Computed values

When a surface Hf atom (bonded to 6 O, and to S of the adsorbate; 1.3 Å below the adsorbate-free surface's top heavy atom) beside reacted EtSH (split into C2H5S (on Hf) and H (on O)) on clean m-HfO$_2$($\bar{1}$11) (coverage 0.76 per nm²) is calculated with r2SCAN ΔSCF on r2SCAN+rVV10 geometries (remark: its lab check passed, but had no case like this; its calibration, in a metal, may not carry over; other products may be lower; less sure for a transition metal in a compound), the Hf 4f7/2 BE (vs. E$_{vac}$ of the adsorbate-free surface, one-point calibration to experiment) is 21.38 eV.